| compound | case | functional | remark | net Cu growth per cycle (100 °C) [atoms/nm²] | net Cu growth per cycle (200 °C) [atoms/nm²] | net Cu growth per cycle (300 °C) [atoms/nm²] |
|---|---|---|---|---|---|---|
| thermal ALD of Cu on Cu(111) from Cu(P(CH3)3)(acac), then HI, then H2 | doses: 10 Pa for 2 s then 100 Pa for 10 s then 100 Pa for 10 s, with 5 s purges, acac: acetylacetonate | a mean-field microkinetic model on rev-vdW-DF2 (worse than guessing on published processes) | this model missed its lab check; the model has no sink for the precursor's carbon, so any that stays limits growth; unlimited, CVD-like growth from an endless supply of gas | 30000 | 53000 | 1400 |